Computed values

compound	case	functional	remark	energy of the saddle point relative to the starting site (without zero-point energy) [eV]
O diffusion into the Si-terminated C54-TiSi$_2$(111) surface	axes a < b < c, the most weakly bound atom of an adsorbed layer of 4.4 O atoms/nm² (3 per cell), with the others left on the surface, from its most stable site up to 2.15 Å deep to that 2.15 to 4.3 Å deep	RPBE on rescaled rev-vdW-DF2 geometries	not checked against measurements; the clean surface is partly reconstructed; metastable, as a structure with a displaced host atom lies lower; not the effective barrier, as the route passes a lower minimum that would trap the atom	1.32
N diffusion toward the bulk at the Al-terminated Al$_3$Ti(110) surface	adsorbed nitrogen at 10.0 atoms per nm² (7 per cell), only the most loosely bound atom below the surface, moving from its most favorable site at most 2.15 Å deep to the most favorable one between 2.15 and 5 Å deep	rev-vdW-DF2	not checked against measurements; the layer reconstructs the surface, and other reconstructions may be lower; a whole plane shifted sideways, so it may depend on the slab's size; metastable, as a structure with a displaced host atom lies lower; the saddle leads to a state with a displaced host atom; not the effective barrier, as the route passes a lower minimum that would trap the atom	1.53
diffusion of subsurface O toward the Si-terminated NbSi$_2$(10$\bar{1}$2) surface	1.0 O/nm², most stable site at 2.15–4.3 Å depth → most stable site at depth ≤ 2.15 Å	r2SCAN+rVV10 on rescaled rev-vdW-DF2 geometries	not checked against measurements; a lower route may have been missed; not the effective barrier, as the route passes a lower minimum that would trap the atom	0.81
outdiffusion of atomic phosphorus at the cobalt/silicon-terminated CoSi$_2$(110) surface	phosphorus at 1.2 atoms/nm², resurfacing from the most favorable site at most 2.15 Å deep to the most favorable surface site	RPBE on rescaled rev-vdW-DF2 geometries	not checked against measurements; the saddle leads to a state with a displaced host atom; not the effective barrier, as the route passes a lower minimum that would trap the atom	0.12